According to the Bethe-Salpeter equation for an X-ray absorption spectrum (on r²SCAN's bands), Ag₂CdSnSe₂S₂ in C2 has a BSE absorption cross-section at the first S K-edge peak of 0.14 Mb.
At the the Bethe-Salpeter equation for an X-ray absorption spectrum (on r²SCAN's bands) level, Tl2SeS in Fmmm shows a BSE absorption cross-section at the first S K-edge peak of 0.30 Mb.